Computed values

reactant complex of the gas-phase reaction Ru(cyclo[CHCHCHCHN])(EtCp) + Si(OH)(OSiH3)3 → Ru(EtCp)(OH) + Si(OSiH3)3(cyclo[NCHCHCHCH]), singlet; second reactant: a molecular model of a lone silanol; surface modeled: silica by r²SCAN-D4//ωB97X-D3(BJ) (remark: not checked against measurements) => relative enthalpy at 298 K (vs. separated reactants) -60.1 kJ/mol
NH2 adsorbed on the Ir(111) surface precovered with 7.8 × 10^14 F atoms/cm², supercell area of 1.03 nm² by r²SCAN+rVV10//rev-vdW-DF2 (remark: the same calculation in rev-vdW-DF2 missed its lab check on clean surfaces) => ΔE_f [NH3(g)/H2(g) reference] -1.19 eV, E_ads − E_ads(clean surface), positive if weaker -0.59 eV
removal of OH from gaseous FeO(OH) to leave FeO by r²SCAN-D4//ωB97X-D3(BJ) (remark: not checked against measurements; the double hybrid and the other functionals disagree; a ground state's spin is unsure) => bond dissociation energy at 0 K 3.79 eV
scission of the Si-N bond of Si(NHSiH3)3-NH2 (a Si3N4 model cluster) by OH⁻ in aqueous solution, 3 additional explicit H₂O, etchant at 1 mol L⁻¹, associative reaction path by DLPNO-CCSD(T)/CBS//B3LYP-D4 plus ωB97M-V/SMD solvation (remark: this method missed its lab check; ωB97M-V's Si-N barriers are far below those from measured etch rates) => activation free energy at 25 °C (largest rise from the reactants or any earlier minimum) 59.6 kJ/mol, log10 of the Eyring rate constant per bond (s⁻¹) at 25 °C and 1 M etchant 2.3
a single Mo adatom on Ta(110) with Al in a quarter of its top layer by r²SCAN+rVV10 (remark: the added element's arrangement is assumed) => nearest Ta neighbor distance at the minimum-energy binding site 2.43 Å, adatom height at the lowest-energy site, relative to the outermost atom of the clean surface 1.35 Å, Bader charge at the most stable site -1.05 e, absolute Hirshfeld spin moment of the adatom at its most stable site 0.00 μB
a-InGaZnO (In:Ga:Zn = 1:3:2), O atom (neighbours Ga at 1.88 Å (which has 4 O), Ga at 1.90 Å (4 O), Ga at 1.99 Å (5 O); 3.3 Å from the defect) at an O vacancy (charge +2; the missing O was bonded to 1 In, 1 Ga and 1 Zn; nearest metals Zn at 2.4 Å, In at 2.5 Å, Ga at 2.8 Å, Zn at 3.1 Å and Zn at 3.3 Å), broadening width 1 eV, energies corrected to reproduce the experimental peak in ZnO by LAK with a full core hole on r²SCAN geometries (remark: not checked against measurements; a learned potential made the glass) => oxygen K-edge photoabsorption cross section at peak 1 of 3 1.22 Mb, O K-edge XAS peak cross-section (peak 2 of 3) 0.58 Mb, O K-edge XANES intensity at the top of peak 3 of 3 (as a cross section) 0.63 Mb
Rh_Mo in free-standing monolayer 2H-MoSe2 by dielectric-dependent range-separated hybrid r²SCAN (remark: a charge is only barely stable) => most stable charge state for E_F at midgap 0.00 e, most positive stable charge state 2 e, lowest stable charge state -1 e
reaction TiCl4* + Si* → TiCl3* + SiCl* on Si/Ti-terminated C54-TiSi2(131) (axes a < b < c) by harmonic transition-state theory on optB88-vdW//rev-vdW-DF2 (remark: the same calculation in rev-vdW-DF2 missed its lab check on barriers; the barrier may be too low, as DFT didn't follow the whole path) => log10 of the forward reaction rate per site in s⁻¹ at unit coverages and 200 °C 3.4, log10 of the forward reaction rate per site in s⁻¹ at unit coverages and 300 °C 5.0, log10 of the forward reaction rate per site in s⁻¹ at unit coverages and 400 °C 6.2, log10(k_rev/s⁻¹) at 300 °C, per site at unit coverages 3.8
cubic InP (F-43m, no. 216), Mg replacing In at the coherent twin interface with (111) twin plane, rotation-type twin, total supercell charge -1 by r²SCAN (VASP) => Q_Bader(Mg), site nearest the fault plane 1.6 e, minimum Mg–P separation for the site nearest the fault plane 2.530 Å, off-center displacement of Mg at the site closest to the fault plane 0.01 Å, QTAIM charge of Mg at a site remote from the fault 1.6 e, shortest nearest-neighbour distance d(Mg–P) at a site remote from the fault 2.526 Å, off-site shift Δr(Mg) at a site remote from the fault 0.00 Å
Si0.5Ge0.5(100), with OH on each dimer's Si and H on its Ge, on alternate sides of the row, reaction aniline → NHPh* + H* (by N-H scission, opening one of the surface's Si-Ge bonds), 1.22 nm² cell, gas at 10 Pa by transition-state theory on optB88-vdW//r²SCAN+rVV10 (remark: r2SCAN+rVV10 missed its lab check on sticking probabilities; a higher saddle may lie on the way; one random arrangement of the alloy; the product can fall back, so it assumes a further step that takes 1 s) => log10 of the net turnover frequency in s⁻¹ at 150 °C, neglecting competing reactions -3.3, log10 of the net turnover frequency in s⁻¹ at 250 °C, neglecting competing reactions -5.0, log10 of the net turnover frequency in s⁻¹ at 350 °C, neglecting competing reactions -6.4, log10 of the net turnover frequency in s⁻¹ at 450 °C, neglecting competing reactions -7.4
gaseous NiHF, name: fluorohydridonickel by B2GP-PLYP-D3(BJ)//ωB97X-D3(BJ) (remark: the singlet is spin-contaminated, so the true gap is probably about twice this) => singlet–triplet electronic energy gap (E_S − E_T) 0.76 eV
monoclinic (P21/c) HfO2 with Al on 6.25% of the cation sites and Nb on 6.25% of the cation sites, clamped to the polar phase's (001) plane at +2% biaxial strain, in its own lowest orientation, one quasi-random Hf28Al2Nb2O64 cell by r²SCAN+rVV10 (remark: not checked against measurements) => mean static k value at fixed strain 18.4, ε_r,⊥ (static, clamped), long axis and twofold axis in the film's plane 20.9, orientationally averaged ε_∞ 4.62, smallest eigenvalue of the static ε_r tensor at zero strain change 15.4, median principal value of the static relative permittivity tensor, constant strain 18.9, maximum principal value of the clamped static dielectric tensor (constant strain) 21.0
Si dangling bond (backed by two N and one O) with added F near the interface of Si4O5N2 on Si(001), 1.9 Å deep in a-Si4O5N2, measured from interface 1 by HSE06 (remark: one site in one model; the site was built around H, so may be tight; a lower structure may be missing; not checked against measurements) => E_b(F) at constant q = 0 (vs. free F atom, E_b > 0 means bound) 6.68 eV, binding energy E_b with respect to a free F atom (E_F at the Si VBM, E_b > 0 if bound) 5.55 eV, F detachment energy to a free atom (electron chemical potential at Si midgap, positive if bound) 6.11 eV, F detachment energy to a free atom (electron chemical potential at the Si conduction band bottom, positive if bound) 6.68 eV
one Mn atom on suspended single-layer 1T-PtSe2 with a closest-spaced pair of V_Se, one per face by HSE06+rVV10 on r²SCAN+rVV10 geometries (remark: the same calculation in r2SCAN+rVV10 missed its lab check; a lower state that displaces an atom of the sheet isn't counted) => binding energy at the global-minimum site with respect to the free atom, positive if bound 3.96 eV, ΔE at the most stable site, relative to an adatom on the defect-free sheet -2.21 eV
thermal ALD of Ni2Si on Ni-terminated δ-Ni2Si(100) (axes b < a < c) from Ni(EtCp)2, then SiHCl3, then H2, doses: 10 Pa for 2 s then 100 Pa for 10 s then 100 Pa for 10 s, with 5 s purges by a mean-field microkinetic model on optB88-vdW//rev-vdW-DF2 (worse than guessing on published processes) (remark: this model missed its lab check; growth from the precursor alone may be false; the model has no sink for the precursor's carbon, so any that stays limits growth; no growth of Ni2Si; that may be false, as this functional puts deposition too far uphill; not yet steady) => net number of Ni atoms deposited per unit area per cycle at 100 °C 0.12 atoms/nm², net number of Si atoms deposited per unit area per cycle at 100 °C 0.059 atoms/nm²
single Co adatom on the Co_0.75In_0.25 surface alloy on Co(0001) (alloyed in the top layer only) by RPBE (remark: the adatom is metastable, as it's lower once it enters or rearranges the surface; the added element's arrangement is assumed) => energy change when the adatom swaps with a surface atom -0.864 eV